Calculated properties

When Pm3̄m CuAu₃ (110) deposited on Pnma Sr₃GeO (100) is calculated with r²SCAN+rVV10 with HSE06 band edges (remark: this method failed a lab check: a barrier's change between two metals on one substrate), the electron barrier is 0.708 eV and the hole barrier is -0.0505 eV.
We ran r²SCAN+rVV10 on R-3m PtCoO2(0001) on P4/mmm NbIr(101) and found that its work of separation is 6.60 J/m², its shortest distance across is 2.69 Å and its contact potential is 0.876 eV.
We ran r²SCAN+rVV10 on Fm3̄m BaTe (100) with a P6₃/mmc Ta₂GaC (0001) overlayer and found that its shortest distance across is 2.85 Å and its interface dipole is 2.51 eV.
When P2/c MgWO₄ (110) with an I4/mmm SrO₂ (001) overlayer is calculated with r²SCAN+rVV10, the work of separation is 0.488 J/m², the shortest distance across is 1.93 Å and the interface dipole is -0.805 eV.
We ran r²SCAN+rVV10 with HSE06 band edges on Fd3̄m Si (110) covered by F4̄3m ScNiSb (110), lattice match 2 and found that its valence offset (film less substrate) is 0.288 eV and its conduction offset (film less substrate) is -0.468 eV.
When P2₁/m ZrS₃ (001) covered by Fm3̄m RbCl (110) is calculated with r²SCAN+rVV10 with HSE06 band edges, the valence offset (film less substrate) is -0.422 eV and the conduction offset (film less substrate) is 3.90 eV.
We ran r²SCAN+rVV10 on Pm3̄m BaNbO₃ (100) with a Fm3̄m Co₂FeGa (100) overlayer, lattice match 2 and found that its work of separation is 3.97 J/m², its shortest distance across is 1.93 Å and its contact potential is 1.73 eV.
When P6₃mc InN (101̄0) with a R3̄ CaPtF₆ (011̄2) overlayer is calculated with r²SCAN+rVV10, the work of separation is 0.918 J/m², the shortest distance across is 2.21 Å and the interface dipole is 0.699 eV.